Calculated properties

| Crystal | Case | Functional | Remark | Binding energy (positive if bound) relative to interstitial F 8.6 Å into the In0.5Ga0.5As (Fermi level at the VBM of In0.5Ga0.5As) [eV] | Binding energy (positive if bound) relative to interstitial F 8.6 Å into the In0.5Ga0.5As (Fermi level at mid-gap of In0.5Ga0.5As) [eV] | Binding energy (positive if bound) relative to interstitial F 8.6 Å into the In0.5Ga0.5As (Fermi level at the CBM of In0.5Ga0.5As) [eV] |
|---|---|---|---|---|---|---|
| regular As-As bond with added F near the interface of Al2O3 on As-terminated In0.5Ga0.5As(001) | 1.2 Å into the In₀.₅Ga₀.₅As from its upper (001) interface with Al₂O₃, arsenic-terminated (interface 1) | DFT-HSE06 | one site in one model; the passivant doesn't stay bonded at the defect; includes a wider rearrangement of the stack; not checked against measurements | 2.11 | 2.24 | 2.24 |